Calculated properties

Te (space group Pm-3m), +4.5% shear strain between [110] and [001] | GGA-PBEsol (remark: doubtful: the differences between the cells may be largely numerical noise or rounding) | density of states within about 0.2 eV of the Fermi energy: 0.578 states/eV per atom
GeSiC$_{2}$ (space group R3m, #160) | GGA-PBEsol | electron band mass: 0.31 mₑ